Computed values

At the r2SCAN+rVV10 level, the band of the bend of OH bonded to Si (mixed with the Si-O stretch of OH bonded to Si; motion of the slab's own bonds; one mode per cell) at the reacting site before the step O-H* + GaMe3 → O-GaMe2* + CH4 on α-cristobalite SiO₂(101) with a single-silanol density of 4.9 nm⁻² (slab model with a cell area of 1.6 nm²) (remark: not checked against measurements) shows an out-of-plane IR intensity per cell of 2.2 km/mol.